Computed values

PBEsol+D3(BJ) gives ordered Cs0.25K0.75TlO (P1) (remark: doubtful: it includes the strain energy of another functional's geometry) a mixing enthalpy with respect to C2/m KTlO and C2/m CsTlO of 15.10 meV atom⁻¹.

r²SCAN0 predicts that CsKTl2O2 (P-1) (remark: doubtful: it includes the strain energy of another functional's geometry) has a mixing enthalpy with respect to C2/m KTlO and C2/m CsTlO of 14.88 meV atom⁻¹.